Calculated properties

Crystal  Case  Functional  Remark  Lowest resonance frequency in phonon scattering from the phase shifts, including broad resonances [THz]
4H-silicon carbide  platinum substituting for silicon, polytype 4H, h site of the Si sublattice, defect charge +2  PBEsol (partly with r²SCAN force constants) + T-matrix  not checked against measurements; the defect's scattering is probably a little low; a charged defect's resonance can depend on the cell's size; from a small supercell, whose images affect the defect strongly  3.2
silicon (Si)  sulfur at a substitutional site, neutral charge state  PBEsol (partly with r²SCAN force constants) + T-matrix  not checked against measurements; rough, as its electronic state depends on the k-points; the force constants are rough; sensitive to a small gap between the defect's levels  6.3
cubic diamond (carbon)  silicon at a substitutional site, neutral charge state  r²SCAN + T-matrix  not checked against measurements  14